HSE06+D3 gives YSbSe4 (space group Pnma) a magnetization M of 0.00 μB/atom.